Computed values

r2SCAN+rVV10 predicts that the band of the bend of OH bonded to Si and Sn (one mode per cell) at the reacting site after the step Sn-O-H* + HfCl4 → Sn-O-HfCl3* + HCl (earlier: SnCl4 binds at O-H and loses Cl as HCl, then H2O replaces the grafted group's Cl with OH, releasing HCl (three times)) on hydroxylated (101) face of α-cristobalite SiO₂ with 4.9 OH nm⁻² present as single silanols (supercell cross-section 1.6 nm²) (remark: such values missed their lab check in r2SCAN+rVV10; the product may have lower forms) has a harmonic frequency of 1138 1/cm and a harmonic band position after H → D exchange of 878 1/cm.
r2SCAN+rVV10 gives the band of the umbrella of CH3 bonded to Si (3 modes per cell) at the reacting site after the step O-H* + SiMe3(NMe2) → O-SiMe3* + HNMe2 on a-InGaZnO₄ (6.9 OH/nm²) (supercell cross-section 1.2 nm²) (remark: such values missed their lab check in r2SCAN+rVV10; one small patch, and a learned potential made the glass; the product may have lower forms) a harmonic band position averaged over modes with intensities as weights of 1256 1/cm and a harmonic band position after H → D exchange of 997 1/cm.
rev-vdW-DF2 gives the band of the bend of NH bonded to two Si (one mode per cell) at the reacting site after the step N-HfCl(NH2)2* + NH3 → N-Hf(NH2)3* + HCl (earlier: HfCl4 binds at N-H and loses Cl as HCl, then NH3 replaces the grafted group's Cl with NH2, releasing HCl (twice)) on β-Si₃N₄(0001) surface terminated with 6.0 NH₂ and 6.0 NH per nm² (supercell cross-section 1.5 nm²) (remark: such values missed their lab check in r2SCAN+rVV10; the product may have lower forms) a harmonic frequency of 1183 1/cm.